[r²SCAN] Cu29Se16 (space group No. 1): theoretical Eg = 0.00 eV
[r²SCAN+U] titanyl sulfate (space group No. 85), (001) surface plane: γ_surf = 0.41 J/m2